We ran RPBE ΔSCF on r²SCAN+rVV10 geometries on a surface Mo atom (bonded to 10 Mo, and to N of the adsorbate; 0.1 Å above the adsorbate-free surface's top heavy atom; one of 2 alike) beside the adsorbed product of the step SiH3(NiPr2) → SiH3* + NiPr2* on clean Mo(110) surface (θ = 0.89 nm⁻²) (remark: its lab check passed, but had no case like this; the product may have lower forms) and found that its Mo 3d5/2 binding energy (referenced to the Fermi level, calibrated to one measured line) is 227.79 eV and its Mo 3d5/2 relative binding energy (substrate line set to zero) is -0.11 eV.